At the PBEsol on r²SCAN+rVV10 geometries level, Al in place of Ti at the head-to-tail 90° domain wall on (101) in tetragonal PbTiO3 (charge -1, defect at (0.5, 0.5, 0.5) of the non-polar parent's cell, one defect per 89 Å² of wall) (remark: not checked against measurements; the periodic cell distorts the wall's potential step; uncorrected for its images' field, which can attract the wall; a lower bound) shows an overall migration barrier of the domain wall past the defect in the easier direction of 0.150 eV and an overall activation energy for the domain wall to cross the defect, harder direction of 0.152 eV.
At the HSE06 on r²SCAN+rVV10 geometries level, V_O at the 180° (010) DW in polar o-phase HfO₂ (Pca2_1) (DW type: tetragonal pattern conserved with no polar-layer offset, charge: +2, defect position in nonpolar parent cell: (0.25, 0.25, 0.25), site: 4-fold O, DW area per defect: 53 Å², DW motion: O stays in its cation tetrahedron) (remark: not checked against measurements; the wall slides freely from some places; uncorrected for its images' field, which can attract the wall) shows an overall migration barrier of the domain wall past the defect in the easier direction of 0.985 eV and an overall activation energy for the domain wall to cross the defect, harder direction of 0.988 eV.
At the LDA on r²SCAN+rVV10 geometries level, Si_Zr at the 180° domain wall on (100) in polar orthorhombic ZrO₂ (space group Pca2_1) (same tetragonal distortion in both domains, no polar-layer offset, q = 0, defect at nonpolar parent coordinates (0, 0, 0), 51 Å² of DW per defect, DW motion without O leaving its cation tetrahedron) (remark: not checked against measurements; the defect partly reverses its neighbours; the wall slides freely from some places; the fixed cell favours places midway through a step; depends on the cell's width; a well on the path isn't counted; only estimated from the clean wall's barrier) shows an overall migration barrier of the domain wall past the defect in the easier direction of 0.684 eV and an overall activation energy for the domain wall to cross the defect, harder direction of 1.177 eV.
According to HSE06 on r²SCAN+rVV10 geometries, the Si_Hf defect at the head-to-tail 90° (011) domain wall in Pca21 HfO₂ (twin wall (a,b,c) → (a,c,b), defect of charge 0 at fractional coordinates (0, 0, 0) of the nonpolar parent phase, one per 74 Å² of wall, no oxygen leaves its cation tetrahedron as the wall moves) (remark: not checked against measurements; the wall slides freely from some places; only estimated from the clean wall's barrier) has an overall migration barrier of the domain wall past the defect in the easier direction of 0.651 eV and an overall activation energy for the domain wall to cross the defect, harder direction of 0.654 eV.
According to PBEsol on r²SCAN+rVV10 geometries, Mg_Hf at the 180° domain wall on (010) in polar orthorhombic Hf₀.₅Zr₀.₅O₂ (space group Pca2_1) (tetragonal pattern unchanged across the wall, polar layers unshifted, cations ordered in alternating planes ⊥ c, charge q = -2, defect position (0, 0, 0) in nonpolar parent-cell coordinates, wall area 53 Å²/defect, non-crossing wall motion (each O stays in its own cation tetrahedron)) (remark: not checked against measurements; the wall slides freely from some places; uncorrected for its images' field, which can attract the wall) has an overall migration barrier of the domain wall past the defect in the easier direction of 0.370 eV and an overall activation energy for the domain wall to cross the defect, harder direction of 0.375 eV.
At the LDA on r²SCAN+rVV10 geometries level, an Al_Hf–V_O pair at the 180° domain wall lying in the (010) plane of the polar o-phase (Pca2₁) of HfO₂ (Pbca-like wall with tetragonal mode reversed and polar layers in registry, q = +1, defect pair at (0, 0, 0) and (-0.25, -0.25, 0.25) in the nonpolar parent cell, 3-fold coordinated O site, one pair per 53 Å² of wall, wall motion with O passing through the cation plane) (remark: not checked against measurements; the wall slides freely from some places; a lower path may be missing; uncorrected for its images' field, which can attract the wall) shows an overall migration barrier of the domain wall past the defect in the easier direction of 1.013 eV and an overall activation energy for the domain wall to cross the defect, harder direction of 1.075 eV.
According to r²SCAN on r²SCAN+rVV10 geometries, V_O at the 180° (010) DW in polar o-phase Hf₀.₅Zr₀.₅O₂ (Pca2_1) (with the tetragonal pattern kept and the polar layers in register, cations ordered in planes that alternate along c, at +1% biaxial strain across the polar axis, charge +2, defect at (0.25, 0.75, 0.25) of the non-polar parent's cell, 3-fold O site, one defect per 53 Å² of wall, wall moving with oxygen staying in its cation tetrahedron) (remark: not checked against measurements; the periodic cell distorts the wall's potential step; the wall slides freely from some places; uncorrected for its images' field, which can attract the wall) has an overall migration barrier of the domain wall past the defect in the easier direction of 0.671 eV and an overall activation energy for the domain wall to cross the defect, harder direction of 0.693 eV.
At the r²SCAN+rVV10 level, the La_Hf defect at the head-to-tail 90° (011) domain wall in Pca21 HfO₂ (twin wall (a,b,c) → (a,c,b), defect of charge -1 at fractional coordinates (0, 0, 0) of the nonpolar parent phase, one per 74 Å² of wall, no oxygen leaves its cation tetrahedron as the wall moves) (remark: not checked against measurements; the periodic cell distorts the wall's potential step; the wall slides freely from some places; uncorrected for its images' field, which can attract the wall) shows an overall migration barrier of the domain wall past the defect in the easier direction of 0.324 eV and an overall activation energy for the domain wall to cross the defect, harder direction of 0.498 eV.